Simulation summary

r2SCAN on HSE06 geometries gives N on O's site next to Zn on In's site in bixbyite In2O3 (Ia-3) (charge +3, spin 1/2, on the In site with 6 O at a mean 2.19 Å, about C1 symmetry, nucleus: In with 6 O at 2.10 to 2.24 Å, 3.03 Å from the atom with the most spin) (remark: the isotropic part lacks core polarization) a ¹¹⁵In isotropic hyperfine constant of 131 MHz and an axial hyperfine parameter b for indium-115 (with A∥ = a + 2b) of 6.74 MHz.
PBEsol on HSE06 geometries predicts that the vacancy-C pair (V_P–C_P) in zinc-blende InP (charge +1, spin 1/2, about Cs symmetry, nucleus: In with 4 P at 2.55 to 2.60 Å, 8.4 Å from the atom with the most spin, mean of 2 alike) (remark: this charge is never the stable one; rough, as it's sensitive to the k-mesh; the isotropic part lacks core polarization) has a ¹¹⁵In isotropic hyperfine constant of 39.2 MHz and an axial hyperfine parameter b for indium-115 (with A∥ = a + 2b) of 1.65 MHz.